{"compound": "Ge1 Pd3 Pt1 Si3 Zr4", "space_group": "#6", "method": "DFT (PBE)", "mixing energy relative to Zr4PtPd3Si4 and Zr4PtPd3Ge4 in the Pm structure [meV/atom]": 3.362}